Calculated properties

InLuSi2O7 (#5) by LAK (remark: doubtful: it includes the strain energy of another functional's geometry) -> enthalpy of formation -3.1 eV per atom
TaTiSi4 (Amm2) by LDA (remark: doubtful: it includes the strain energy of another functional's geometry) -> enthalpy of formation -0.5 eV per atom
B2NP (#160) by rSCAN (remark: doubtful: it includes the strain energy of another functional's geometry) -> enthalpy of formation -0.3 eV per atom
B2 TiAl (Pm-3m) by SevenNet-l3i5 (machine-learned potential) -> enthalpy of formation -0.3 eV per atom; vs expt.: TiAl (P4/mmm): formation enthalpy -72.8 kJ/mol (298 K)
In3As2P (#156) by PET-MAD-S 1.6+D3(BJ) (machine-learned potential) -> enthalpy of formation -0.4 eV per atom
PbZn5Eu2 (#63) by PBE+U -> enthalpy of formation -0.3 eV per atom
SnSi2CGe2 (#44) by PET-OMat-S (machine-learned potential) -> enthalpy of formation 0.4 eV per atom
InGaAlP3 (P3m1) by LDA -> enthalpy of formation -0.4 eV per atom